formula  symmetry  case  theory  remark  result
orthorhombic BaNb₂O₄  Pbcm, no. 57  O-site vacancy (VO), defect at 4d (0.48, 0.65, 0.25), synthesis conditions under which it forms most readily  r²SCAN with HSE06 band edges  -  formation energy (EF = Eg/2) 1.21 eV
monoclinic NaPr₂OsO₆  P2₁/c, no. 14  (113̄) facet, terminated by O over 2 O  r2SCAN meta-GGA  4f levels left out  filled surface-state position with respect to the VB maximum 0.58 eV; unoccupied surface-state position below the conduction band edge 0.16 eV; scalar surface stress ½ Tr f (positive if tensile) 0.3 N/m
CaPt₀.₂₅Ir₀.₇₅O₃  Cmcm, no. 63  chemically disordered alloy  r2SCAN meta-GGA  -  mean abs. μ_spin in Ir spheres 0.41 Bohr magnetons; mean abs. μ_spin in O spheres 0.06 Bohr magnetons
alpha-zinc pyrovanadate  -  O-site vacancy (v_O), at (0.22, 0.42, 0.11), Wyckoff 8f, defect E_form minimized over allowed chemical potentials  r²SCAN with HSE06 band edges  further charges may be stable  formation energy (EF = Eg/2) 0.10 eV
orthorhombic AgTaS₃  Cmcm, no. 63  Cl incorporated on the S sublattice (ClS), Wyckoff site 4c, atomic coordinates 0, 0.9, 0.25  HSE06 hybrid DFT  -  (+/0) thermodynamic transition level above the valence band edge 0.36 eV; (+/0) thermodynamic transition level below the conduction band edge 0.03 eV
ilmenite-type CuVO₃  R3̄, no. 148  vacancy-mediated Cu self-diffusion, ion charge: 1, path: the easiest  HSE06 on a learned potential's paths  -  Em 0.33 eV
NbSbO4  Pna21  interstitial H  HSE06 hybrid DFT  -  (+/0) thermodynamic transition level above the valence band edge 3.13 eV; (+/0) thermodynamic transition level below the conduction band edge 0.60 eV; (0/−) thermodynamic transition level above the valence band edge 3.20 eV; (0/−) thermodynamic transition level below the conduction band edge 0.53 eV
InTe  Fm-3m  (110) surface, ending in half a plane of InTe over InTe  r²SCAN+rVV10  -  E_vac − EF 4.41 eV